Simulation summary

cubic spinel Zn2GeO4 (Fd-3m) | r2SCAN | density 6.15 g/cm³ | energy above competing phases 44 meV/atom | cohesive energy 4.31 eV/atom; vs expt.: Zn2GeO4 (R-3): density 4.823 g/cm³
GaAlSb2 (P3m1) | r2SCAN | density 4.84 g/cm³ | energy above competing phases 12 meV/atom | cohesive energy 3.12 eV/atom
RbB2F7 (P-421m) | r2SCAN+rVV10 | density 2.96 g/cm³ | energy above competing phases 3 meV/atom | cohesive energy 5.14 eV/atom
ZrRhBi (F-43m) | r2SCAN+rVV10 | density 10.29 g/cm³ | energy above competing phases -226 meV/atom | cohesive energy 5.62 eV/atom